DFT results

An O atom (bonded to 1 In, 1 Ga and 1 Zn; to 1 Ga and 2 Zn without the defect; 3.86 Å from the defect) at interstitial H (charge +1; as a hydroxyl; nearest metals Ga at 2.4 Å, In at 2.6 Å, Zn at 2.7 Å, Zn at 2.7 Å and Ga at 2.9 Å) in amorphous phase of InGaZnO4 (3 K/ps quench) was studied in LAK on r²SCAN geometries (remark: such values missed their lab check; a learned potential made the glass), where its ¹⁷O quadrupole coupling constant (C_Q) equals 5.07 MHz. Within transition-state theory on PBE0-D3(BJ), the gas-phase reaction Zr(vinyl)(NMe2)3 → ZrH(NMe2)3 + C2H2 (remark: not checked against measurements; the saddle lies below the separated products) is found to have a common logarithm of the unimolecular rate coefficient in the high-pressure limit (s⁻¹), 200 °C of -8.5, a common logarithm of the unimolecular rate coefficient in the high-pressure limit (s⁻¹), 300 °C of -4.7 and a common logarithm of the unimolecular rate coefficient in the high-pressure limit (s⁻¹), 400 °C of -2.0.